First-principles data

## a-HfO<sub>2</sub> (6.7 OH/nm²), tetrakis(dimethylamido)hafnium adsorbed on a full inhibitor layer of FC6H4NH2 (bound by FC6H4NH2 + OH* → C6H5NF* + H2O; 3.3 per nm²), lateral cell area: 1.19 nm²
transition-state theory on r²SCAN+rVV10 results
remark: not checked against measurements; one patch of a glass that a learned potential made; with estimated vibrations
Arrhenius parameter E<sub>a</sub> of molecular desorption at 250 °C: 0.75 eV
lg(A/s⁻¹) for desorption of the undissociated molecule, T = 250 °C: 19.1
log10 k<sub>des</sub> (k<sub>des</sub> in s⁻¹) for desorption of the intact molecule at 150 °C: 10.2
log10 k<sub>des</sub> (k<sub>des</sub> in s⁻¹) for desorption of the intact molecule at 250 °C: 11.9
log10 k<sub>des</sub> (k<sub>des</sub> in s⁻¹) for desorption of the intact molecule at 350 °C: 13.0

## clean TiN (100) facet, reaction Mo(CO)6 → Mo(CO)5* + CO* at a full inhibitor layer of pivalic acid (bound by tBuCOOH → C5H9O2* + ½ H2; 3.9 per nm²), less one molecule per cell,, cell footprint 1.78 nm², gas pressure set to 10 Pa
transition-state theory on optB88-vdW//r²SCAN+rVV10 results
remark: not checked against measurements; its electronic state is in doubt; with estimated vibrations
lg(r<sub>net</sub> / s⁻¹) per site, competing pathways excluded, T = 150 °C: -29.7
lg(r<sub>net</sub> / s⁻¹) per site, competing pathways excluded, T = 250 °C: -24.4
lg(r<sub>net</sub> / s⁻¹) per site, competing pathways excluded, T = 350 °C: -20.8

## bare W(110) slab, reaction [C6H5N]H* + Y(MeCp)3 → [C6H5N]Y(MeCp)2* + MeCpH (Y(MeCp)3 = tris(methylcyclopentadienyl)yttrium) at a full inhibitor layer of aniline (bound by aniline → C6H6N* + ½ H2; 2.7 per nm²), cell footprint 1.48 nm², gas pressure set to 10 Pa
transition-state theory on rev-vdW-DF2//r²SCAN+rVV10 results
remark: not checked against measurements; with estimated vibrations
lg(r<sub>net</sub> / s⁻¹) per site, competing pathways excluded, T = 150 °C: -12.4
lg(r<sub>net</sub> / s⁻¹) per site, competing pathways excluded, T = 250 °C: -10.6
lg(r<sub>net</sub> / s⁻¹) per site, competing pathways excluded, T = 350 °C: -9.3